Cu2ZnTcO6 (P-1) by r²SCAN => volumetric mass density 5.62 g/cm^3, E_compound − E_competing phases 76 meV per atom, cohesive energy 4.43 eV/atom, DOS(EF) 0.16 per eV per atom